uncovered (111) face of palladium, In atom (in CH3In; bonded to C, and to 3 Pd of the surface) of reacted InMe3 (split into CH3In (on Pd) and 2 × CH3 (on Pd)), adsorbed at a surface density of 0.95 × 10¹⁴ per cm²
functional: RPBE ΔSCF on r2SCAN+rVV10 geometries
remark: not checked against measurements; other products may be lower
work-function-corrected In 3d5/2 core-level shift relative to In bonded to 3 C in gaseous InMe3 (adsorbate-free surface Φ added): -1.47 eV

uncovered (111) face of copper, In atom (bonded to 3 Cl, and to 3 Cu of the surface) of intact adsorbed InCl3, adsorbed at a surface density of 1.14 × 10¹⁴ per cm²
functional: r2SCAN ΔSCF on r2SCAN+rVV10 geometries
remark: not checked against measurements; at best metastable, as a reacted form is lower
XPS chemical shift of In 3d5/2 vs. In bonded to 3 Cl in InCl₃(g) (adsorbate-free surface work function added): -4.09 eV
initial-state In 3d5/2 binding energy shift (vs. In bound to 3 Cl in gaseous InCl₃, work function of the adsorbate-free surface added): -0.95 eV
final-state (FS) term of the In 3d5/2 CLS (ref. In bound to 3 Cl in InCl₃ gas, adsorbate-free surface WF added): -3.14 eV

In₂O₃(111) (bixbyite, clean surface), surface In atom (bonded to 5 O, and to Cl of the adsorbate; 0.8 Å below the adsorbate-free surface's top heavy atom) beside reacted HfCl4 (split into Cl3Hf (on In and O) and Cl (on In)), adsorbed at a surface density of 0.56 × 10¹⁴ per cm²
functional: PBEsol ΔSCF on r2SCAN+rVV10 geometries
remark: its lab check passed, but had no case like this; other products may be lower
ΔBE(In 3d5/2) vs. the substrate peak: -0.05 eV

bare (110) face of In₀.₅Ga₀.₅As, surface In atom (bonded to 3 As, and to O of the adsorbate; 0.5 Å below the adsorbate-free surface's top heavy atom) beside intact adsorbed O2, adsorbed at a surface density of 0.69 × 10¹⁴ per cm²
functional: HSE06 ΔSCF on r2SCAN+rVV10 geometries
remark: its lab check passed, but had no case like this; the alloy is an ordered stand-in; a bond of the surface opens
ΔBE(In 3d5/2) vs. the substrate peak: 0.28 eV